Calculated properties

Within PET-MAD, by classical dynamics, rhombohedral Cu$_3$ZnScS$_4$ (R3m) (element: Cu, temperature: 600, vacancies: 0) is found to have an activation energy of copper self-diffusion in the pristine crystal from universal-potential molecular dynamics of 0.27 eV.